Simulation summary

Formula  System  Method  Remark  Result
an intermediate of the gas-phase ligand exchange HfF4 + BCl3 → HfClF3 + BCl2F  singlet, with both the old and the new bonds  ωB97M-V//ωB97X-D3(BJ)  not checked against measurements  ΔH(298 K) relative to separated reactants -54.2 kJ/mol
Ga dangling bond (backed by three N) with added OH near the interface of HfO2 on GaN(0001)  Ga-face GaN(0001)/HfO2, interface no. 1, 0.7 Å on the GaN side  DFT-HSE06  one site in one model; the passivant also bonds to other atoms; its depth differs with its charge  M_tot (spin) for charge state 0 0.00 μB
isolated-molecule (gas-phase) reaction Mo(N(CH3)2)4 + HCOOH → Mo(N(CH3)2)3(HCOO) + HN(CH3)2  -  collision theory for hard spheres 5 Å across  not checked against measurements; no saddle was found, and the real rate may be far lower  log10 of the upper-bound bimolecular rate constant in cm³/(molecule·s) at 100 °C (high-pressure limit) -9.5; log10 of the upper-bound bimolecular rate constant in cm³/(molecule·s) at 200 °C (high-pressure limit) -9.4; log10 of the upper-bound bimolecular rate constant in cm³/(molecule·s) at 300 °C (high-pressure limit) -9.4; log10 of the upper-bound bimolecular rate constant in cm³/(molecule·s) at 400 °C (high-pressure limit) -9.3
β-Si3N4(0001) with 6.0 NH2 and 6.0 NH per nm²  etch step (*N)SiF3 + H2S(g) → *NH + SiF3(SH)(g) (H2S breaking the last Si-N back bond; once the site has reacted with 2 HF; the site also has a dative bond), 1.50 nm² cell  transition-state theory on r²SCAN+rVV10  this method missed its lab check on barriers; other bonds change too; the reference surface relaxed to a lower form  log10 of the reaction rate per free site in s⁻¹ from the gas phase at 1 Torr and 25 °C -11.9; log10 of the reaction rate per free site in s⁻¹ from the gas phase at 1 Torr and 250 °C -5.9; log10 of the reaction rate per free site in s⁻¹ from the gas phase at 1 Torr and 600 °C -2.5; log10(k/s⁻¹) for barrier crossing from the adsorbed state at 25 °C -7.5; log10(k/s⁻¹) for barrier crossing from the adsorbed state at 250 °C 0.7; log10(k/s⁻¹) for barrier crossing from the adsorbed state at 600 °C 5.1
the gas-phase protolysis Ru(C2H5)Cp(CO)2 + HBr → Ru(C2H5)Br(CO)2 + CpH  -  r²SCAN-D4//ωB97X-D3(BJ)  the same calculation in ωB97M-V missed its lab check on activation energies  enthalpy barrier at 298 K with respect to the free reactants on the singlet potential energy surface 97.4 kJ/mol
In-Zn-O in the amorphous phase (In:Zn at. ratio 1:2)  In atom (bonded to 6 O; 3.75 Å from the defect) at an O vacancy holding one H (charge +1; as H on metal; the missing O was bonded to 1 In and 3 Zn; nearest metals Zn at 1.7 Å, Zn at 2.0 Å, Zn at 2.3 Å, In at 2.8 Å and In at 3.1 Å)  LAK on r²SCAN geometries  such values missed their lab check, which had only other elements; a learned potential made the glass; includes a lasting rearrangement of the glass  C_Q (e²qQ/h) of ¹¹⁵In -125 MHz
free-standing wurtzite (P6_3mc) GaN(10-10) slab with 6 cation layers  2×1 cell with bare faces: 1 In substituted for Ga, 33 Å² cell, dopant layer = outermost cation layer  r²SCAN+rVV10  not checked against measurements  solution energy (taking up wurtzite InN and giving off wurtzite GaN) 0.099 eV per In; vacuum-level step change ΔΔE_vac (doped minus undoped, dopant side minus opposite side) -0.51 eV
Nb(OH)F4 + H2O → Nb(OH)2F3 + HF protolysis transition state in the gas phase  reaction path with 2S+1 = 1  ωB97X-D3(BJ)  -  forming H–F bond length 1.04 angstrom; Mayer bond order (MBO) of the H–F bond being formed 0.67
Ruddlesden-Popper Sr4Ti3O10 supercell (2 f.u.) in which Zr replaces 2 of the Ti atoms  lowest-energy configuration located, stress-free cell, space-group symmetry P21/c, ideal RP axes chosen with a ≤ b  DFT-PBEsol  the same calculation in r2SCAN+rVV10 missed its lab check; the Ruddlesden-Popper cell can't hold tilts that may lower it  frequency of the a-polarised soft phonon 121 cm⁻¹; soft-mode frequency ωs in the b direction 121 cm⁻¹; soft-mode frequency along the c axis 182 cm⁻¹; relative contribution of the soft mode to the lattice dielectric constant along a 0.23; b-axis soft-mode contribution normalized to the b-axis ionic dielectric constant 0.23; soft-mode fraction of the ionic dielectric constant along c 0.15
the reaction SiH2Cl2* → SiHCl2* + H* on Co/Si-terminated CoSi(100) precovered with 1.9 (EtCp) per nm²  1.56 nm² cell  rev-vdW-DF2  -  transition-state Si–H bond length for the bond being broken 2.59 angstrom; absolute value of the transition-state imaginary frequency, frozen slab 477 cm⁻¹; Q_ads^TS (Bader, net) -0.45 e; ZPVE correction to the forward barrier height -0.06 eV
am-Al2O3 with a surface OH concentration of 7.2 per nm²  surface Al atom (bonded to 5 O, and to O of the adsorbate; 1.9 Å below the adsorbate-free surface's top heavy atom) beside intact adsorbed Hf(OEt)4, surface concentration Γ = 0.45 nm⁻²  HSE06 ΔSCF on r²SCAN+rVV10 geometries  its lab check passed, but had no case like this; one small patch, and a learned potential made the glass; the surface is metastable, as it has a lower form; a bond of the surface opens  ΔBE(Al 2p3/2) vs. the substrate peak 0.18 eV
amorphous In-Ga-Zn oxide (In:Ga:Zn = 1:4:1)  O atom (bonded to 1 In and 2 Ga at 1.83 to 2.21 Å), defect-free, quenched sample 4  r²SCAN with semicore states  such values missed their lab check; a learned potential made the glass  ¹⁷O NMR quadrupolar coupling parameter C_Q 5.47 MHz